Calculated properties

DFT-PBEsol run on orthorhombic NiCu2 (Immm) (remark: doubtful) finished: average DOS within approximately ±0.2 eV of the Fermi level = 0.567 states/eV per atom
PBE+D3(BJ) run on monoclinic SnSSe (Cm), two-dimensional structure, 2-layer slab finished: nearest-neighbor distance averaged over all atoms = 2.623 angstrom, distance between the outermost atomic planes = 9.212 angstrom, mean layer spacing = 5.937 angstrom
PW91 run on Hf3ZrS5Se3 (Pm), neutral S vacancy (site 4 of 5), 24-atom cell, from the pure elements (remark: doubtful: it includes the strain energy of another functional's geometry) finished: ΔE_f = 3.83 eV
DFT-PBEsol run on hcp Gd (P63/mmc), (0001) surface, 8.5 Å film finished: work function φ = 3.57 eV; vs measured: work function 3.3 eV ((0001) face)